We ran PET-MAD-S 1.6 (machine-learned potential) on Cd_In in TiAl3-type InPd₃ (1 of 8 replaced) and found that its substitution energy is 0.73 eV.

When a monoclinic AsRuSe(110) slab (space group P2₁/c, #14) (8.2 Å thick layer) is calculated with HSE, the ionization potential is 5.34 eV.

We ran HSE on tetragonal F₄O₃Pu₄S (space group I-42m, #121) and found that its magnetic moment is 1.67 μB/atom.

When Mg2AlGa3O8 (space group R-3m) is calculated with HSE, the shear modulus (Hill average) is 90.84 GPa, the Young's modulus (Hill average) is 235.3 GPa, the energy of mixing from MgAl2O4 and MgGa2O4 in the Fd-3m structure is 5.742 meV/atom, the Poisson's ratio (Hill average) is 0.295, the longitudinal speed of sound in a polycrystal is 8.045 km/s and the transverse speed of sound in a polycrystal is 4.338 km/s.

We ran GW (G0W0@r2SCAN) on Au_Ge (site 2 of 3) in CaGeO₃ wollastonite (space group P-1, #2) (1 of 6 replaced) (remark: doubtful) and found that its theoretical widest gap near the Fermi level is 2.141 eV.

When a free-standing 2D crystal of rhombohedral FGaS (space group R3m, #160) (4 monolayers) is calculated with HISS, the theoretical band gap is 0.00 eV.

We ran PBEsol+DMFT on a sheet of NbTi2Te6 (space group C2/m) (1 layer) and found that its largest lasting moment of a d shell in the paramagnet is 0.296 μB, its largest instantaneous moment of a d shell is 1.772 μB and its mass enhancement of the quasiparticles is 1.183.

When a neutral Al-on-Ti antisite in TiAl3N4 (space group I4/mmm) (40-atom cell) is calculated with TPSS, the density of states within about 0.4 eV of the Fermi level is 0.233 states/eV per atom.

We ran r²SCAN on V_O× (next to 1 Rh and 2 Ta) in monoclinic O₄RhTa (space group P2/c, #13) (supercell size: 48 atoms, reference: pure elements) and found that its formation energy is 4.93 eV.

We ran LDA on I_S (site 2 of 2) in triclinic Ge₂PS₃Sc₆ (space group P-1, #2) (1 of 9 replaced) and found that its density of states within about 0.4 eV of the Fermi level is 0.300 states/eV per atom.

We ran GGA-PBEsol on the (110) surface of ZnO (space group I4cm) (9.0 Å film) and found that its ionization potential is 6.06 eV. In experiments on ZnO (P63mc), the ionisation energy is 7.7 eV (hole-blocking layer, quoted as HOMO level).

When In_Rh× in trigonal AuIn₃Rh₂Y₃ (space group P31m, #157) (supercell size: 27 atoms) is calculated with HSE, the density of states within about 0.4 eV of the Fermi level is 0.483 states/eV per atom.

When SrCaSi (space group F-43m) is calculated with vdW-DF-C09, the theoretical band gap is 0.88 eV.

When a tetragonal CuNi₂Ru₂(110) slab (space group I4/mmm, #139) (3.7 Å thick layer) is calculated with HSE, the density of states within about 0.2 eV of the Fermi level is 0.732 states/eV per atom.

When orthorhombic NbSi₆Ti₂ (space group C222, #21) is calculated with GGA-PBEsol, the density of states within about 0.4 eV of the Fermi level is 0.330 states/eV per atom.

When Al_B in orthorhombic B₂K₃O₆Y (space group Pnnm, #58) (x_Al = 12.5%) is calculated with HSE, the lattice constant a is 6.898 Å, the lattice constant b is 9.422 Å, the lattice constant c is 5.582 Å, the mean distance from the doped site to its 3 nearest neighbours is 1.670 Å and the change in volume per atom is 2.396 %.

When P_Se (site 2 of 5) in trigonal ordered Ga₀.₅Al₀.₅Te₀.₃₇₅Se₀.₆₂₅ (space group P3m1, #156) (1 of 20 replaced) is calculated with r2SCAN+D4 (remark: doubtful: the moment doesn't fit the electron count, so bands are partly filled on this k-mesh), the net spin moment of the cell is 0.778 μB and the largest spin moment on one atom is 0.158 μB.

We ran r²SCAN on the (11-20) surface of HfZrTi2N4 (space group R-3m) (7.8 Å film) and found that its mean distance to the nearest neighbour is 2.058 Å, its distance between the film's outermost nuclei is 6.336 Å and its shortest distance between two atoms is 1.966 Å.

We ran r²SCAN on a neutral Zn vacancy (next to 8 Ag and 6 Zn) in RhAg3Zn4 (space group P4/mmm) (32-atom cell, from the pure elements) and found that its formation energy is 0.57 eV.

We ran GGA-PBEsol on a δ-Al₃Ni₂(11-20) slab (8.0 Å thick layer) and found that its work function is 4.77 eV.

When an orthorhombic NiTi₂(010) slab (space group Cmcm, #63) (8.6 Å thick layer) is calculated with GGA-PBEsol, the work function is 3.64 eV.

We ran r²SCAN on a hexagonal Ca₆NiSb₂(10-10) slab (space group P-62m, #189) (21.4 Å thick layer) and found that its surface energy is 0.57 J/m2.

When Pd substituting for Si in 2H-SiC (space group P63mc) (1 in 24) is calculated with r2SCAN+D3(BJ)-ATM, the net spin moment of the cell is 2 μB and the largest spin moment on one atom is 0.444 μB.

When D019 WCo3 (space group P63/mmc) is calculated with BLYP, the density of states within about 0.4 eV of the Fermi level is 0.864 states/eV per atom, the spin polarisation near the Fermi level is -4.83 % and the largest spin moment on one atom is 0.346 μB.